Relaxed structures from a DFT study of V on Ru's site at the antiphase boundary on (112) in RuAl (Pm-3m)

They can include metastable forms and reference structures, such as a clean host or a free molecule. Learned potentials proposed many of the starting structures, and made any amorphous part.

A guest at one site (Al80Ru79V), relaxed in r2SCAN:
160
Lattice="8.4377 0 0 0 10.334 0 0 -1.3438 24.4593" pbc="T T T"
Al 2.101 1.098 0.569
Al 6.326 1.098 0.569
Ru 2.109 3.683 0.566
Ru 6.318 3.683 0.566
Al 2.101 6.268 0.566
Al 6.326 6.268 0.565
Ru 2.106 8.849 0.571
Ru 6.321 8.849 0.571
Al 8.432 4.571 1.731
Ru 4.213 1.964 1.768
Ru 8.432 1.97 1.785
Al 4.213 4.547 1.79
Ru 4.213 7.132 1.787
Ru 8.432 7.141 1.784
Al 4.214 9.717 1.79
Al 8.432 9.721 1.785
Ru 2.1 0.241 3.005
Ru 6.327 0.241 3.005
Al 2.122 2.819 3.004
Al 6.305 2.82 3.004
Ru 2.102 5.413 2.998
Ru 6.325 5.413 2.998
Al 2.105 7.994 3.015
Al 6.322 7.994 3.016
Ru 8.432 3.73 4.122
Al 4.214 1.114 4.201
Al 8.432 1.12 4.228
Ru 4.213 3.693 4.225
Al 4.214 6.269 4.233
Al 8.432 6.301 4.228
Ru 4.214 8.855 4.225
Ru 8.432 8.877 4.229
Ru 2.109 1.965 5.446
Ru 6.317 1.966 5.445
Al 2.103 4.554 5.441
Al 6.324 4.554 5.441
Ru 2.105 7.135 5.448
Ru 6.322 7.135 5.448
Al 2.077 9.719 5.448
Al 6.35 9.719 5.448
Al 8.432 2.95 6.409
Ru 4.214 0.218 6.607
Al 4.214 2.821 6.674
Ru 4.213 5.38 6.676
Ru 8.432 5.442 6.663
Al 4.213 7.973 6.672
Al 8.432 8.028 6.662
Ru 8.433 0.421 6.843
Al 2.248 1.02 7.872
Al 6.18 1.021 7.872
Ru 1.967 3.574 7.941
Ru 6.459 3.575 7.94
Al 2.111 6.241 7.899
Al 6.316 6.241 7.899
Ru 2.094 8.843 7.873
Ru 6.333 8.843 7.873
V 8.434 2.048 8.812
Al 4.214 9.701 9.043
Ru 4.213 1.979 9.137
Al 4.214 4.542 9.053
Al 8.432 4.686 9.098
Ru 4.213 7.117 9.121
Ru 8.432 7.15 9.128
Al 8.432 9.66 9.098
Al 2.126 2.738 10.329
Al 6.302 2.738 10.327
Al 2.112 7.914 10.256
Al 6.315 7.914 10.256
Ru 2.089 0.188 10.438
Ru 6.338 0.188 10.438
Ru 2.104 5.334 10.464
Ru 6.323 5.334 10.464
Al 8.432 1.128 11.409
Al 4.214 1.095 11.467
Ru 8.432 3.671 11.518
Al 4.214 6.277 11.452
Al 8.432 6.282 11.459
Ru 4.213 8.864 11.54
Ru 4.214 3.7 11.559
Ru 8.432 8.871 11.557
Ru 2.099 4.056 12.847
Ru 6.328 4.056 12.847
Ru 2.106 9.226 12.831
Ru 6.321 9.226 12.831
Al 2.095 1.473 12.943
Al 6.332 1.473 12.943
Al 2.106 6.643 12.94
Al 6.321 6.643 12.94
Ru 4.214 2.406 13.93
Ru 8.432 2.415 13.927
Ru 4.214 7.579 13.926
Ru 8.432 7.576 13.928
Al 4.213 -0.171 14.137
Al 8.432 -0.169 14.13
Al 4.213 4.997 14.139
Al 8.432 4.996 14.137
Ru 2.103 0.61 15.264
Ru 6.324 0.61 15.264
Al 2.104 3.187 15.333
Al 6.323 3.187 15.333
Ru 2.104 5.778 15.264
Ru 6.323 5.778 15.264
Al 2.105 8.356 15.328
Al 6.323 8.356 15.328
Al 4.213 1.484 16.49
Al 8.432 1.484 16.488
Ru 4.214 4.055 16.514
Ru 8.432 4.056 16.514
Al 4.213 6.651 16.488
Al 8.432 6.652 16.489
Ru 4.214 9.222 16.514
Ru 8.432 9.222 16.511
Al 2.104 -0.253 17.716
Al 6.323 -0.253 17.716
Ru 2.104 2.323 17.73
Ru 6.323 2.323 17.73
Al 2.104 4.913 17.716
Al 6.323 4.913 17.716
Ru 2.105 7.492 17.728
Ru 6.322 7.492 17.728
Ru 4.213 0.608 18.941
Ru 8.432 0.609 18.939
Al 4.214 3.191 18.938
Al 8.432 3.193 18.939
Ru 4.213 5.777 18.94
Ru 8.432 5.778 18.937
Al 4.214 8.359 18.94
Al 8.432 8.36 18.938
Ru 2.104 -1.105 20.16
Ru 6.323 -1.105 20.16
Al 2.104 1.477 20.16
Al 6.323 1.477 20.159
Ru 2.105 4.063 20.158
Ru 6.322 4.063 20.158
Al 2.104 6.644 20.158
Al 6.323 6.644 20.158
Al 4.213 -0.24 21.375
Al 8.432 -0.239 21.373
Ru 4.213 2.344 21.372
Ru 8.432 2.345 21.374
Al 4.213 4.927 21.375
Al 8.432 4.931 21.366
Ru 4.213 7.51 21.374
Ru 8.432 7.512 21.374
Ru 2.103 0.619 22.592
Ru 6.324 0.619 22.592
Al 2.107 3.203 22.592
Al 6.32 3.203 22.592
Ru 2.104 5.788 22.591
Ru 6.323 5.788 22.591
Al 2.104 8.37 22.595
Al 6.323 8.37 22.596
Ru 4.213 -1.103 23.81
Ru 8.432 -1.101 23.807
Al 4.214 1.483 23.8
Al 8.432 1.485 23.809
Ru 4.213 4.067 23.811
Ru 8.432 4.073 23.792
Al 4.214 6.649 23.809
Al 8.432 6.653 23.81

A guest at one site (Al80Ru79V), relaxed in r2SCAN:
160
Lattice="8.4377 0 0 0 10.334 0 0 -1.3438 24.4593" pbc="T T T"
Al 6.188 1.008 0.461
Al 2.129 1.091 0.559
Ru 2.053 3.647 0.596
Al 6.322 6.236 0.566
Al 2.114 6.26 0.571
Ru 2.116 8.847 0.562
Ru 6.326 8.829 0.571
Ru 6.481 3.541 0.674
Ru 4.216 1.961 1.784
V 8.237 2.016 1.804
Al 4.219 4.539 1.782
Al 0.037 4.677 1.788
Ru 4.219 7.13 1.785
Ru 8.429 7.149 1.788
Al 0.026 9.644 1.778
Al 4.22 9.719 1.789
Ru 6.449 0.369 2.924
Ru 2.062 0.278 2.985
Al 2.15 2.834 3.019
Ru 2.12 5.415 3.017
Ru 6.326 5.425 3.004
Al 2.117 8.002 3.005
Al 6.317 8.025 3.012
Al 6.157 2.905 3.13
Ru 8.413 3.608 4.107
Al 4.217 1.114 4.217
Al 4.221 6.307 4.22
Al 8.436 6.26 4.226
Ru 8.436 8.847 4.223
Ru 4.219 8.883 4.216
Al 0.025 1.063 4.335
Ru 4.161 3.729 4.273
Al 2.049 4.565 5.449
Al 6.33 4.563 5.441
Ru 2.103 7.146 5.444
Ru 6.321 7.148 5.442
Al 2.103 9.731 5.441
Al 6.328 9.734 5.422
Ru 2.114 1.981 5.45
Ru 6.324 1.97 5.46
Ru 8.428 0.246 6.695
Ru 4.214 0.256 6.653
Al 4.216 2.828 6.688
Al 8.434 2.838 6.653
Ru 4.204 5.424 6.65
Ru 8.421 5.424 6.658
Al 4.212 8.007 6.662
Al 8.432 7.997 6.665
Al 2.109 1.101 7.896
Al 6.311 1.102 7.903
Ru 2.1 3.698 7.875
Ru 6.322 3.7 7.872
Al 2.1 6.268 7.891
Al 6.313 6.27 7.891
Ru 2.1 8.862 7.874
Ru 6.322 8.864 7.869
Ru 4.209 1.973 9.134
Ru 8.43 1.971 9.12
Al 4.212 4.562 9.054
Al 8.429 4.558 9.056
Ru 4.209 7.14 9.122
Ru 8.427 7.134 9.12
Al 4.211 9.729 9.052
Al 8.43 9.718 9.075
Al 6.322 2.755 10.248
Al 2.098 7.92 10.248
Al 6.32 7.921 10.245
Al 2.098 2.754 10.251
Ru 2.102 0.172 10.457
Ru 6.318 0.172 10.457
Ru 2.101 5.339 10.455
Ru 6.32 5.34 10.456
Al 8.429 1.103 11.446
Al 4.21 6.27 11.448
Al 8.43 6.269 11.447
Al 4.21 1.102 11.456
Ru 4.21 3.692 11.55
Ru 4.21 8.858 11.549
Ru 8.428 3.692 11.552
Ru 8.428 8.855 11.553
Ru 2.101 4.061 12.833
Ru 6.319 4.061 12.833
Ru 2.101 9.228 12.835
Ru 6.319 9.227 12.834
Al 2.099 1.482 12.936
Al 6.322 1.482 12.936
Al 2.101 6.649 12.935
Al 6.32 6.649 12.934
Ru 4.21 2.413 13.928
Ru 8.429 2.413 13.931
Ru 4.21 7.58 13.928
Ru 8.429 7.58 13.931
Al 4.211 -0.169 14.135
Al 8.429 -0.167 14.134
Al 4.21 4.999 14.134
Al 8.429 5.001 14.13
Ru 2.101 0.611 15.261
Ru 6.32 0.611 15.261
Al 2.102 3.19 15.327
Al 6.318 3.189 15.327
Ru 2.101 5.778 15.261
Ru 6.321 5.778 15.26
Al 2.102 8.355 15.329
Al 6.319 8.355 15.328
Al 4.211 1.485 16.482
Al 8.429 1.482 16.488
Ru 4.211 4.055 16.512
Ru 8.428 4.056 16.506
Al 4.211 6.65 16.486
Al 8.43 6.65 16.487
Ru 4.211 9.221 16.512
Ru 8.429 9.22 16.509
Al 2.099 -0.256 17.711
Al 6.323 -0.256 17.714
Ru 2.103 2.323 17.726
Ru 6.318 2.323 17.726
Al 2.099 4.912 17.712
Al 6.32 4.912 17.715
Ru 2.103 7.488 17.728
Ru 6.32 7.488 17.727
Ru 4.21 0.608 18.926
Ru 8.432 0.607 18.94
Al 4.211 3.19 18.94
Al 8.43 3.197 18.917
Ru 4.209 5.774 18.938
Ru 8.428 5.776 18.936
Al 4.212 8.358 18.939
Al 8.43 8.358 18.935
Ru 2.101 -1.108 20.152
Al 2.111 1.474 20.156
Al 6.314 1.47 20.152
Ru 2.102 4.061 20.155
Ru 6.322 4.056 20.159
Al 2.099 6.641 20.161
Al 6.315 6.638 20.161
Ru 6.324 9.223 20.156
Ru 8.43 2.355 21.332
Al 4.219 -0.237 21.354
Al 8.434 -0.243 21.383
Ru 4.216 2.346 21.378
Al 4.213 4.922 21.379
Al 8.431 4.933 21.375
Ru 4.205 7.509 21.374
Ru 8.422 7.509 21.367
Ru 2.121 0.61 22.582
Ru 6.323 0.622 22.582
Al 2.105 3.195 22.599
Al 6.331 3.191 22.616
Ru 2.104 5.78 22.589
Ru 6.32 5.778 22.591
Al 2.058 8.359 22.586
Al 6.327 8.363 22.594
Al 0.033 1.512 23.69
Ru 4.167 -1.135 23.767
Al 4.22 1.475 23.823
Ru 4.222 4.037 23.816
Ru 8.434 4.069 23.805
Al 4.218 6.621 23.811
Al 8.436 6.661 23.801
Ru 8.418 -1.043 23.883

A guest at one site (Al80Ru79V), relaxed in r2SCAN:
160
Lattice="8.4377 0 0 0 10.334 0 0 -1.3438 24.4593" pbc="T T T"
Al 2.061 0.978 0.55
Al 6.316 1.119 0.568
V 2.287 3.643 0.621
Ru 6.32 3.69 0.566
Al 2.079 6.346 0.56
Al 6.319 6.273 0.563
Ru 2.107 8.84 0.567
Ru 6.318 8.862 0.567
Ru 4.039 2.128 1.678
Ru 0.054 2.013 1.757
Al 8.388 4.569 1.793
Ru 8.424 7.142 1.789
Ru 4.21 7.165 1.783
Al 8.423 9.729 1.778
Al 4.214 9.757 1.781
Al 4.366 4.657 1.881
Ru 2.121 5.334 2.902
Ru 2.102 0.241 3.004
Ru 6.315 0.277 2.991
Al 6.317 2.839 2.99
Al 2.1 7.98 3.011
Al 6.321 8.028 3
Ru 6.369 5.452 3.051
Al 2.062 2.786 3.155
Al 4.206 1.126 4.199
Al 8.43 1.121 4.215
Ru 4.213 3.694 4.224
Ru 8.414 3.706 4.229
Al 0.046 6.291 4.222
Al 4.204 6.287 4.216
Ru 4.217 8.871 4.216
Ru 8.432 8.869 4.219
Ru 6.321 1.976 5.434
Al 2.103 4.566 5.428
Ru 2.114 7.146 5.445
Ru 6.332 7.148 5.437
Al 2.105 9.721 5.436
Al 6.323 9.737 5.431
Ru 2.106 1.962 5.496
Al 6.315 4.559 5.461
Ru 4.214 0.271 6.648
Ru 8.435 0.267 6.652
Al 8.421 2.846 6.667
Al 4.227 2.851 6.668
Ru 4.212 5.44 6.651
Ru 8.436 5.436 6.653
Al 0 8.013 6.659
Al 4.221 8.016 6.659
Al 2.105 1.095 7.92
Al 6.325 1.11 7.887
Ru 2.105 3.703 7.864
Ru 6.326 3.705 7.881
Al 2.106 6.273 7.894
Al 6.324 6.275 7.891
Ru 2.108 8.867 7.867
Ru 6.327 8.871 7.865
Al 4.213 4.572 9.05
Al 4.216 9.737 9.048
Al 8.436 9.737 9.05
Ru 4.218 1.982 9.119
Ru 8.433 1.982 9.12
Al 0 4.572 9.052
Ru 4.217 7.15 9.118
Ru 8.434 7.15 9.118
Al 2.107 2.763 10.244
Al 2.107 7.929 10.244
Al 6.325 7.928 10.245
Al 6.325 2.759 10.252
Ru 6.326 0.179 10.448
Ru 2.107 0.179 10.453
Ru 2.107 5.348 10.452
Ru 6.326 5.347 10.45
Al 4.217 1.112 11.444
Al 8.435 1.111 11.444
Al 4.218 6.28 11.443
Al 8.433 6.28 11.443
Ru 4.215 3.7 11.545
Ru 8.437 3.7 11.545
Ru 4.216 8.868 11.545
Ru 8.435 8.867 11.545
Ru 2.107 4.065 12.83
Ru 6.326 4.065 12.828
Ru 2.107 9.231 12.831
Ru 6.326 9.233 12.827
Al 2.107 1.485 12.93
Al 6.326 1.485 12.932
Al 2.107 6.653 12.927
Al 6.326 6.653 12.932
Ru 4.216 2.418 13.924
Ru 8.436 2.418 13.923
Ru 4.216 7.585 13.923
Ru 8.435 7.585 13.923
Al 4.217 -0.164 14.129
Al 8.435 -0.164 14.129
Al 4.218 5.005 14.127
Al 8.434 5.005 14.129
Ru 2.108 0.616 15.256
Ru 6.326 0.616 15.256
Al 2.107 3.193 15.325
Al 6.326 3.195 15.318
Ru 2.108 5.784 15.253
Ru 6.326 5.785 15.258
Al 2.107 8.361 15.324
Al 6.326 8.361 15.322
Al 0 1.488 16.48
Al 4.215 1.487 16.483
Ru 4.218 4.06 16.504
Ru 8.434 4.06 16.505
Al 0 6.655 16.481
Al 4.217 6.655 16.484
Ru 4.217 9.224 16.505
Ru 8.434 9.225 16.506
Al 2.107 -0.249 17.707
Al 6.325 -0.247 17.709
Ru 2.106 2.327 17.726
Ru 6.328 2.331 17.713
Al 2.107 4.924 17.694
Al 6.325 4.919 17.71
Ru 2.108 7.497 17.722
Ru 6.328 7.496 17.724
Ru 0 0.613 18.928
Ru 4.213 0.609 18.932
Al 4.223 3.194 18.923
Al 8.429 3.196 18.933
Ru 4.215 5.778 18.935
Ru 8.435 5.781 18.931
Al 0.001 8.364 18.936
Al 4.221 8.361 18.935
Ru 2.115 -1.1 20.149
Al 6.323 1.488 20.136
Ru 2.109 4.077 20.122
Ru 6.331 -1.097 20.153
Al 2.103 1.478 20.168
Ru 6.322 4.073 20.154
Al 6.324 6.648 20.159
Al 2.105 6.654 20.155
Ru 4.214 2.355 21.349
Al 0.042 -0.24 21.361
Al 4.207 -0.238 21.369
Ru 8.425 2.345 21.363
Al 4.209 4.925 21.391
Al 8.434 4.926 21.373
Ru 4.215 7.509 21.368
Ru 8.432 7.511 21.367
Ru 6.368 0.592 22.544
Al 2.083 3.241 22.505
Al 6.319 3.203 22.596
Ru 2.101 5.799 22.583
Ru 6.319 5.77 22.591
Al 6.314 8.349 22.59
Al 2.102 8.387 22.586
Ru 2.119 0.688 22.679
Al 4.354 1.423 23.683
Ru 4.212 -1.106 23.806
Ru 8.414 -1.103 23.792
Al 8.397 1.478 23.792
Ru 0.034 4.036 23.826
Al 4.219 6.629 23.8
Al 8.422 6.645 23.807
Ru 4.11 3.966 23.878
